First-principles data

Pd$_{3}$Ag$_{2}$Hg$_{2}$ [C2/c] by PBEsol (remark: doubtful: the cell and its end members may not have kept one structure) => energy of mixing from Pd3Ag4 and Pd3Hg4 in the Immm structure -38.22 meV/atom